Computed values

tetragonal Hf7Si (I4/mmm, tetragonal) was studied in MACE-MPA-0 (machine-learned potential), where its energy of formation equals 0.00 eV/atom.
Within GW (G₀W₀@PBE), a sheet of Ge2SeTe is found to have a calculated band gap of 0.79 eV.